First-principles data

According to r²SCAN, N_O near the a-Al2O3/a-InGaZnO4 interface (1.8 Å into the amorphous InGaZnO4 from interface 2, at a site bonded to 2 In + 2 Zn) (remark: one site in one model; a metastable level in HSE06; the glass itself may hold the carrier; the same calculation in HSE06 missed its lab check) has a trap energy ET − EV for the +1/0 transition, with respect to the a-InGaZnO4 valence band of 0.54 eV and a trap energy ET − EV for the 0/-1 transition, with respect to the a-InGaZnO4 valence band of 0.82 eV.
According to TASK, O_i near the a-SiO2/a-InGaZnO4 interface (1.8 Å into the amorphous InGaZnO4 from interface 1, bonded to 1 In + 1 Si + 1 Zn at charge +2, bonded to 1 In + 1 Si + 1 Zn at charge -2) (remark: one site in one model; the defect moves or rebonds away from this site; not converged with the cell's size; the same calculation in HSE06 missed its lab check) has a trap energy ET − EV for the +1/0 transition, with respect to the a-InGaZnO4 valence band of 0.58 eV.